| Crystal | System | Theory | Remark | Result |
|---|---|---|---|---|
| a 3-atom Cu cluster on fluorinated α-Al2O3(0001), with 15.3 bridging F per nm² | lowest heaped or upright form | r²SCAN+rVV10 | - | shortest Cu-Cu internuclear distance in the cluster 2.25 angstrom; d$_{min}$(F_surf) 2.14 angstrom; net Bader charge of the cluster 0.04 e; total Hirshfeld spin moment of the cluster 0.9 μB; adhesion energy of the cluster to the support, without cluster relaxation energy (positive = attractive) 0.54 eV |
| an adlayer of atomic Cl on Co/Si-terminated CoSi(100) | 1.17 nm² cell | r²SCAN+rVV10//rev-vdW-DF2 | not checked against measurements; the surface itself rearranges; the slab's lower magnetic state isn't used | mean formation energy per adsorbate at 8.5 per nm², against Cl$_2$(g) -1.85 eV; mean formation energy per adsorbate at 10.2 per nm², against Cl$_2$(g) -1.68 eV; mean formation energy per adsorbate at 11.1 per nm², against Cl$_2$(g) -1.54 eV; mean formation energy per adsorbate at 13.7 per nm², against Cl$_2$(g) -1.20 eV |